With r2SCAN+rVV10, we obtain for LaScS3 (space group #62) a theoretical lowest direct bandgap of 2.04 eV.
With r2SCANh, we obtain for NaLi3TiO4 (space group #215) a theoretical lowest direct bandgap of 6.55 eV, a mass per unit volume of 2.16 g/cc and an E_compound − E_competing phases of 164 meV/atom.